DFT results

| Compound | System | Method | Remark | Result |
|---|---|---|---|---|
| wurtzite AlN with Ca on 16.7% of the cation sites and Zr on 16.7% of the cation sites | (0001) film at 0% biaxial strain, one quasi-random Al32Ca8Zr8N48 cell | LDA | the same calculation in r2SCAN+rVV10 missed its lab check | high-frequency dielectric constant perpendicular to the c axis 5.56; out-of-plane optical dielectric constant (parallel to c) 5.75 |
| AlMe3 adsorbed on β-Si3N4(0001) with 6.0 Cl and 6.0 NH per nm² | coverage 0.67 per nm², intact | HSE06-D3//r2SCAN+rVV10 | not checked against measurements; counts from the monomer, though the vapour can be largely dimers; at best metastable, as a reacted form is lower in r2SCAN+rVV10 | adsorption energy E_ads (negative = exothermic) -0.46 eV |
| rutile SnO2 (110) surface after fluorination (4.7 × 10¹⁴ terminal and 4.7 × 10¹⁴ bridging F atoms/cm²) | surface Sn atom (bonded to F and 5 O; 1.9 Å below the surface's top heavy atom; one of 6 alike) | PBEsol ΔSCF on r2SCAN+rVV10 geometries | its lab check passed, but had no case like this; its calibration, in a metal, may not carry over | Sn 3d5/2 CEBE (vs. vacuum, calibrated to one measured line) 494.19 eV |
| cubic BAs | H_i center, charge -1 | HSE06 | from a small supercell, whose images affect the defect strongly | minimum principal value of the onsite force-constant tensor Φ_ii of the hydrogen atom 5.2 eV/Å²; on-site IFC of H (intermediate axis) 5.2 eV/Å²; largest eigenvalue of the on-site force-constant matrix of H 20.8 eV/Å² |
| MoO3 etching in water (cluster MoO2(OH)-OMoO2OH, Mo-O bond broken by 2 HF) | 3 further explicit waters, etchant at 1 mol/L, its parts already together, a path on which the metal first binds the new group | ωB97M-V/C-PCM//B3LYP-D4 | this method missed its lab check; the change with temperature is unreliable; the metal has fewer neighbors than in many solids, so may react far more easily than its film; the metal may hold too few waters; ωB97M-V's barriers on metals are below measured ones; forms with a further bridge, which can be much lower, were left out | base-10 logarithm of the per-bond Eyring rate in s⁻¹ at 80 °C and a pre-associated etchant concentration of 1 mol L⁻¹ 4.6 |
| peroxide-type STH defect (q = +2) in a-InGaZnO4 (3 K/ps quench) | on atoms within a few Å of an O site at the top of the valence band, originally bonded to Ga at 1.86 Å, Zn at 1.88 Å, In at 2.10 Å, Zn at 2.15 Å | r2SCAN | a learned potential made the glass; not checked against measurements, and a related check on crystals missed; one site in one model | E_c − ε(2+/0) 1.30 eV; ε(2+/0) − E_v 0.17 eV |
| SiCl3N(CH3)2 on Ni/Si-terminated NiSi(111) | - | optB88-vdW//rev-vdW-DF2 | the same calculation in rev-vdW-DF2 missed its lab check on binding energies | ΔG of adsorption at 200 °C and a pressure of 10 Pa, harmonic adsorbate model 0.65 eV; ΔG of adsorption at 300 °C and a pressure of 10 Pa, harmonic adsorbate model 0.94 eV; ΔG of adsorption at 400 °C and a pressure of 10 Pa, harmonic adsorbate model 1.23 eV |
| amorphous In-Ga-Zn oxide (In:Ga:Zn = 2:1:1) | In atom (bonded to 6 O; 3.82 Å from the defect) at an O vacancy holding one H (charge +1; as H on metal; the missing O was bonded to 3 In and 1 Ga; nearest metals In at 2.0 Å, Ga at 2.0 Å, In at 2.7 Å, In at 3.3 Å and Ga at 3.6 Å) | LAK on r2SCAN geometries | such values missed their lab check, which had only other elements; a learned potential made the glass | ¹¹⁵In quadrupolar coupling constant C_Q -197 MHz |